First-principles data

[transition-state theory on HSE06-D3(BJ)//r2SCAN+rVV10] methyl-functionalized amorphous SiO₂ (model of SiOCH) with 2.8 Si-CH₃/nm² and 1.4 OH/nm², reaction O-H* + EtI → O-C2H5* + HI (EtI = iodoethane), at a gas pressure of 10 Pa, in a 1.45 nm² simulation cell (remark: r2SCAN+rVV10 missed its lab check on sticking probabilities; one patch of a glass that a learned potential made; the slab may have a lower form): log10 of the net rate per site in s⁻¹ at 150 °C, ignoring competing reactions = -19.3, log10 of the net rate per site in s⁻¹ at 250 °C, ignoring competing reactions = -15.5, log10 of the net rate per site in s⁻¹ at 350 °C, ignoring competing reactions = -12.9, log10 of the net rate per site in s⁻¹ at 450 °C, ignoring competing reactions = -11.0